{"formula": "NbWAl6", "sg": "P4/mmm", "xc": "r2SCAN", "⟨V_Bader⟩(Nb) [Å^3]": 20.8, "⟨V_Bader⟩(W) [Å^3]": 33.3, "⟨V_Bader⟩(Al) [Å^3]": 11.4}
{"formula": "Ca2RhSnGe", "sg": "C2/m, #12", "xc": "r2SCAN", "L* (CIELAB colour)": 74, "a*": 2, "CIELAB b* (+ yellow, − blue)": 3, "C*": 3}
{"formula": "Hf3NiIr2Zn2Al", "sg": "Amm2", "xc": "r2SCAN", "absorption cross section per unit volume of a small sphere in water from 400 to 700 nm [μm²/μm³]": 13, "absorption cross section per unit volume of a small sphere in water from 700 to 1350 nm [μm²/μm³]": 5.6}
{"formula": "Hf2ON2", "sg": "P1", "xc": "r2SCAN + spin-orbit coupling", "Eg (r2SCAN+SOC) [eV]": 2.33}